First-principles data

Q: What does r²SCAN+U give for monoclinic Ba2MnAs2O8 (space group P2_1/c, no. 14)?
A: The elastic constant (C44) is 32.3 GPa, the elastic constant (C55) is 29.7 GPa, the elastic constant (C66) is 19.9 GPa, the elastic constant (C15) is -1.0 GPa, the elastic constant (C25) is -1.2 GPa and the elastic constant (C35) is 2.4 GPa.

Task: estimate the DFT-r2SCAN result for orthorhombic Th2CrN3 (space group Immm, no. 71).
Answer: resistivity times mean free path along worst axis 292 ×10⁻¹⁶ Ω m²

Q: What does DFT-r2SCAN give for hexagonal Rh2Mg3Ca (space group P6/mmm, no. 191)?
A: The energy of formation is -0.37 eV/atom.

Q: What does DFT-r2SCAN give for triclinic SnAu6Ca (space group P-1, no. 2)?
A: The volume is 20.4 Å³/atom.

Q: What does r²SCAN+rVV10 give for rhombohedral Np3MnNa4Se8 (space group R-3m, no. 166)?
A: The computed band gap is 0.00 eV.

Task: estimate the DFT-r2SCAN result for orthorhombic InIrRuY2 (space group Imm2, no. 44).
Answer: states at the Fermi level per eV per atom of its element (Y 4d) 0.43, states at the Fermi level per eV per atom of its element (Ru 4d) 0.57, states at the Fermi level per eV per atom of its element (Ir 5d) 0.30, states at the Fermi level per eV per atom of its element (In 5s) 0.024 and states at the Fermi level per eV per atom of its element (In 5p) 0.43

Q: What does DFT-r2SCAN give for RbNa3Li12Si4O16 (space group I4/m)?
A: The mean Bader basin volume (Rb) is 22.6 Å³, the mean Bader basin volume (Na) is 8.2 Å³, the mean Bader basin volume (Li) is 3.0 Å³, the mean Bader basin volume (Si) is 2.8 Å³ and the mean Bader basin volume (O) is 17.2 Å³.

Task: estimate the DFT-r2SCAN result for Y3RuIn3Sn2 (space group P-62m).
Answer: unscreened plasma energy of free electrons 1.92 eV, least unscreened plasma energy over polarisations 1.86 eV, lowest plasmon 13.37 eV, sunlight absorbed by an opaque piece 50 %, daylight through a 10 nm film 22 % and width of hyperbolic range 0.00 eV